r2SCAN ΔSCF on r2SCAN+rVV10 geometries run on bare W(110) slab, C atom (bonded to H and 2 C, and to W of the surface; one of 3 alike) of intact adsorbed aniline, coverage = 0.88/nm2 (remark: not checked against measurements) finished: C 1s core-level shift relative to C bonded to H and 2 C in gas-phase aniline (heavy-atom neighbors at 1.39 and 1.40 Å), with the work function of the adsorbate-free surface added = -0.76 eV, initial-state part of the C 1s shift (relative to C bonded to H and 2 C in gaseous aniline, 1.39 and 1.40 Å from its heavy neighbours, after adding the adsorbate-free surface's work function) = 1.85 eV, final-state (screening) part of the C 1s shift (relative to C bonded to H and 2 C in gaseous aniline, 1.39 and 1.40 Å from its heavy neighbours, after adding the adsorbate-free surface's work function) = -2.61 eV
RPBE ΔSCF on r2SCAN+rVV10 geometries run on bare Cu(111), C atom (bonded to H, C and S; one of 2 alike) of intact adsorbed thiophene, coverage 1.14 per nm² (remark: not checked against measurements) finished: core-level C 1s binding-energy shift (relative to C bonded to H, C and S in gaseous thiophene, after adding the adsorbate-free surface's work function) = -1.29 eV